Computed values

Within rVV10, a 2D sheet of alpha-germanium(II) sulfide (1 layer) is found to have a hole mass (harmonic mean over directions) of 0.384 m_e.
Within DFT (PBE), neutral interstitial bismuth in Al5Sb4Bi (space group I-4m2) (50-atom cell) is found to have a largest shift of a host atom of 2.119 Å.
The (11-20) surface of GaAlPSb (space group R3m) (4.1 Å film) was studied in DFT (PBEsol), where its surface energy equals 0.54 J/m².
Within DFT (PBEsol), the (10-10) facet of TiNb3Ru6Al2 (space group P-3m1) (7.5 Å film) is found to have a work function of 4.10 eV.
The (110) surface of rock-salt BaSe (space group Fm-3m) (14.1 Å film) was studied in DFT (r2SCAN) (remark: doubtful: it includes the strain energy of another functional's geometry), where its surface energy equals 0.67 J/m².
MgCoTi2O6 (space group R3) was studied in DFT (PBE), where its volume equals 10.4 Å³ per atom.
GaAlNP (space group P3m1) was studied in DFT (LDA), where its bulk modulus equals 125 GPa.
Within DFT (PBEsol), the (001) facet of digallium tetrachloride (GaCl2) (space group Pnna) (4.7 Å film) is found to have an ionization energy of 6.90 eV.
Within rev-vdW-DF2, PdNiSi (space group P31m) is found to have a density of states within about 0.4 eV of the Fermi level of 0.283 states/eV per atom.
MgGeO2 (space group P2_1/m) was studied in PBE+D3(BJ), where its volume equals 13.8 Å³ per atom.
Within r2SCAN+D3(BJ), ordered In0.5Ga0.5Te (space group P3m1) is found to have a theoretical widest gap near the Fermi level of 0.623 eV and a theoretical gap between filled and empty levels of 0.623 eV.
A neutral Mo vacancy in W2Mo (space group P-3m1) (27-atom cell, Mo-rich) was studied in DFT (PBEsol), where its formation energy equals 3.38 eV.
A neutral vanadium vacancy in 211 MAX phase vanadium aluminium carbide (32-atom cell) was studied in DFT (PBEsol), where its density of states within about 0.4 eV of the Fermi level equals 0.551 states/eV per atom.
Within DFT (PBEsol), HfW2GeO8 (space group Immm) is found to have a density of 9.409 g/cm³, a mean distance to the nearest neighbour of 1.950 Å, a lattice constant a of 5.907 Å, a lattice constant b of 6.554 Å, a lattice constant c of 6.809 Å and a mean distance from W to its 6 nearest neighbours of 2.028 Å.
A 2D sheet of stannic sulfide (SnS2) was studied in DFT (r2SCAN), where its theoretical widest gap near the Fermi level equals 1.974 eV and its theoretical gap between filled and empty levels equals 1.974 eV.
LiGaS2 (space group P3m1) was studied in DFT (LDA) (remark: doubtful: it includes the strain energy of another functional's geometry), where its formation energy equals -1.02 eV per atom.